formula & symmetry & system & functional & remark & result \\
\hline
bare Ru(0001) & - & C atom (bonded to 3 H and C) of intact adsorbed HexSH, coverage 0.99 per nm² & RPBE ΔSCF on r²SCAN+rVV10 geometries & its lab check passed, but had no case like this; at best metastable, as a reacted form is lower & core-level C 1s binding energy (from the Fermi level, calibrated to one measured line) 284.40 eV \\
4H-SiC & - & complex formed by an interstitial N atom and an interstitial O atom, charge-state-specific ground-state geometry & HSE06 & not checked against measurements & change in formation energy at a hydrostatic volume change of -1.5% (charge +2, Fermi level at the valence band top) 376 meV; change in formation energy at a hydrostatic volume change of +1.5% (charge +2, Fermi level at the valence band top) -362 meV; change in formation energy at -2% biaxial strain in the (001) plane (charge +2, Fermi level at the valence band top) 644 meV; change in formation energy at +2% biaxial strain in the (001) plane (charge +2, Fermi level at the valence band top) -280 meV; change in formation energy at -1% strain under uniaxial stress along [100] in the most favourable orientation (charge +2, Fermi level at the valence band top) 149 meV; change in formation energy at +1% strain under uniaxial stress along [100] in the most favourable orientation (charge +2, Fermi level at the valence band top) -61 meV \\
Ti & P6$_3$/mmc & Si_Ti at the (0001) I2 stacking fault & r2SCAN & not checked against measurements; this method probably overstates the magnetism & segregation energy (on the site nearest the fault plane, negative if bound) -0.274 eV \\
SiCl2N(C(CH3)(NCH3))(CH3) adsorbed on Ni/Si-terminated NiSi(010) (axes b < a < c) & - & - & rev-vdW-DF2 & - & net Bader charge on the adsorbate -1.38 e; work function change on adsorption (one adsorbate per 1.16 nm²) -0.32 eV; highest harmonic wavenumber of the adsorbate 3040 cm-1 \\
ZrOs & Pm-3m & r2SCAN structure & PBEsol + Boltzmann transport with a constant mean free path & the same calculation in r2SCAN missed its lab check & apparent carrier density from the size of the mean Hall coefficient at 295 K 2.08 ×10²² cm⁻³; Hall mobility at 295 K per nm of mean free path 1.68 cm²/(V s) \\
free-standing (01-11) film of 6 cation layers cut from hexagonal (P-3m1) La2O3 & - & Miller indices referred to a 3.9 × 3.9 × 6.1 Å cell, 2×1 surface cell, 3 H$_2$O adsorbed per 55 Å² cell on each surface & r²SCAN+rVV10 & not checked against measurements & mean bond length in cation layer 1 (counted from the surface, mean of both faces) 2.479 Å; mean bond length in cation layer 2 (counted from the surface, mean of both faces) 2.446 Å; mean bond length in cation layer 3 (counted from the surface, mean of both faces) 2.450 Å \\
amorphous oxide of In and Zn in the atomic ratio 2:1 & - & H atom (neighbours Zn at 1.70 Å (which has 4 O), Zn at 1.82 Å (4 O), In at 2.33 Å (4 O); nearest O at 2.59 and 2.76 Å) at an O vacancy holding one H (charge 0; as H on metal; the missing O was bonded to 2 In and 1 Zn; nearest metals In at 2.0 Å, In at 2.0 Å, Zn at 3.0 Å, Zn at 3.3 Å and In at 3.7 Å) & HSE06 on r²SCAN geometries & a learned potential made the glass; it may ionize in a larger cell; this form is never the stable one in HSE06 & net s spin on the atom (in its PAW sphere) 0.010 electrons \\
Cd (single atom) / free-standing pristine 1L 1H-TaS$_2$ & - & at its landing site & rev-vdW-DF2 & the same calculation in r2SCAN+rVV10 missed its lab check & distance from the sheet's mid-plane 3.61 Å \\